Computed values

RuRh2Pd in R-3m, (11-20) surface, 6.7 Å film by r2SCAN+SOC -> work function Φ 4.48 eV
InAl$_{2}$(11$\bar{2}$0) surface in P$\bar{3}$m1, no. 164, 4.5 Å film by DFT-PBEsol -> work function Φ 4.24 eV
Y$_{5}$CuIn$_{4}$(110) surface in P4/mmm, no. 123, 9.9 Å film by vdW-DF2 -> work function Φ 3.75 eV
vanadium monoboride(110) surface in I4$_{1}$/amd, no. 141, 6.3 Å film by DFT-PBEsol -> work function Φ 4.66 eV
TaNi$_{4}$Ga(100) surface in C2/m, no. 12, 4.2 Å film by DFT-r2SCAN -> work function Φ 4.65 eV
LaAg$_{3}$Sb$_{2}$(10$\bar{1}$0) surface in P$\bar{3}$m1, no. 164, 8.0 Å film by DFT-HSE06 (remark: doubtful) -> work function Φ 4.11 eV
PdNiIn$_{2}$Bi(11$\bar{2}$0) surface in P3m1, no. 156, 4.5 Å film by HSE03 -> work function Φ 4.29 eV
Sc$_{2}$Cu$_{2}$Zn$_{3}$(100) surface in C2/m, no. 12, 12.5 Å film by DFT (LDA) -> work function Φ 3.29 eV
Hf3C2N in P-3m1, (10-10) surface, 11.2 Å film by vdW-DF-cx -> work function Φ 4.04 eV
Y$_{4}$CoPd(010) surface in C2/c, no. 15, 13.1 Å film by DFT-r2SCAN -> work function Φ 3.03 eV
PdNiSn(001) surface in P2$_{1}$/m, no. 11, 12.4 Å film by DFT-r2SCAN -> work function Φ 4.42 eV
Sc$_{3}$O(11$\bar{2}$0) surface in P6$_{3}$22, no. 182, 8.4 Å film by HSE12s -> work function Φ 2.99 eV
Fr$_{2}$N$_{2}$Br(010) surface in C2/m, no. 12, 5.0 Å film by DFT-r2SCAN -> work function Φ 1.45 eV
Ta$_{3}$GeSi$_{5}$, slab model of the (001) surface, about 13 Å thick ({0001} on the underlying hexagonal axes) by optB88-vdW -> work function Φ 4.43 eV
GeO2, (001) film, about 10 Å thick, with Se for the outermost O by DFT-HSE06 -> work function Φ 4.78 eV
Ca$_{3}$Cu$_{4}$Ga$_{4}$(001) surface in I$\bar{4}$3m, no. 217, 11.1 Å film by r2SCAN+D4 -> work function Φ 4.28 eV